DFT results

isolated Ag adatom on Cu(110) under 3% biaxial tensile strain by transition-state theory on r2SCAN+rVV10 (remark: not checked against measurements) → rate per path of hopping in the easiest direction (25 °C) 7e+07 s⁻¹, rate per path of hopping in the easiest direction (100 °C) 5.3e+08 s⁻¹, rate per path of hopping in the easiest direction (250 °C) 5.2e+09 s⁻¹, rate per path of hopping in the easiest direction (400 °C) 1.9e+10 s⁻¹